Computed values

the gas-phase dissociative electron attachment e⁻ + Sb(NEtMe)2(OH) → Sb(NEtMe)(OH) + NEtMe⁻ was studied in PBE0-D3(BJ)//ωB97X-D3(BJ) (remark: not checked against measurements), where its thermochemical threshold energy at 0 K equals 1.80 eV. A nearest-neighbor N_O–Ti_Mg pair in MgO (charge +1, atom: N with 1 Ti at 1.82 Å and 5 Mg at 2.15 to 2.23 Å, part of the defect) was studied in HSE06 ΔSCF on r2SCAN geometries (remark: such values missed their lab check), where its core-level N 1s binding-energy shift (relative to N on O's site at charge -1) equals 2.72 eV. Within collision-limit rate theory on r2SCAN-D4//ωB97X-D3(BJ), WOF₄ + Al(CH₃)₂Cl → WOClF₃ + Al(CH₃)₂F (gas-phase ligand exchange) (remark: not checked against measurements; no saddle was found, and the real rate may be far lower; a second search found a slower path, over a saddle) is found to have a log10 of an upper bound on the rate constant in cm³ molecule⁻¹ s⁻¹ (100 °C, high-pressure limit) of -9.8, a log10 of an upper bound on the rate constant in cm³ molecule⁻¹ s⁻¹ (200 °C, high-pressure limit) of -9.7, a log10 of an upper bound on the rate constant in cm³ molecule⁻¹ s⁻¹ (300 °C, high-pressure limit) of -9.6 and a log10 of an upper bound on the rate constant in cm³ molecule⁻¹ s⁻¹ (400 °C, high-pressure limit) of -9.6. Within PBEsol, a nearest-neighbor In_C–Vac_C pair in cubic diamond (C) (in the lowest-lying minimum on its diffusion path) (remark: depends on the cell's size; the same calculation in r2SCAN missed its lab check) is found to have a lowest principal value of the elastic dipole (positive if it expands the crystal) (charge -2, Fermi level at the valence band top) of 5.4 eV, a middle principal value of the elastic dipole (positive if it expands the crystal) (charge -2, Fermi level at the valence band top) of 42.9 eV and a highest principal value of the elastic dipole (positive if it expands the crystal) (charge -2, Fermi level at the valence band top) of 42.9 eV. Si_Se in Ge₄SeS₃ (P-1) (alloy with an ordered atomic arrangement) was studied in r2SCAN+rVV10, where its distance from the Si atom to its nearest neighbour, Ge (charge 0) equals 2.46 Å, its displacement of the Si atom from the lattice site (charge 0) equals 0.25 Å, its distance from the Si atom to its nearest neighbour, Ge (charge -2) equals 2.45 Å and its displacement of the Si atom from the lattice site (charge -2) equals 0.06 Å. Within r2SCAN+rVV10 on rescaled PBEsol geometries, the B step edge (close-packed, triangular microfacet) on the (111) face of Ni (Fm-3m) (obtained from the unreconstructed stepped (331) surface with single-layer steps and 5.0 Å terraces) (remark: such dipoles came out smaller than the few measured ones) is found to have a step dipole moment per period (positive if it lowers the work function) of 0.157 D. Within r2SCAN+rVV10//rev-vdW-DF2, H loss from adsorbed AlH(CH₃)₂ to give Al(CH₃)₂* and H* on the Al/Ir termination of IrAl(110) after preadsorption of 2.9 CH₂CHCH₂/nm² (supercell area of 1.02 nm²) (remark: the same calculation in rev-vdW-DF2 missed its lab check on clean surfaces' barriers; an earlier saddle may be higher; the clean surface's value is doubtful) is found to have an energy of the transition state less that on the clean surface, both relative to the gas of 0.86 eV. Within r2SCAN, an O atom (bonded to 2 In and 2 Ga; to 2 In and 1 Ga without the defect; 2.90 Å from the defect) at an O vacancy holding one H (charge -1; as H on metal; the missing O was bonded to 1 In, 1 Ga and 2 Zn; nearest metals Ga at 1.7 Å, Zn at 1.9 Å, Zn at 1.9 Å, In at 2.6 Å and Ga at 3.2 Å) in amorphous In-Ga-Zn-O (In:Ga:Zn = 4:2:3) (remark: such values missed their lab check; a learned potential made the glass; metals trap two of the electrons, and in HSE06 such forms are almost never as stable as charge +1) is found to have a quadrupole coupling C_Q of ¹⁷O of 2.70 MHz and a field-gradient asymmetry η of 0.70.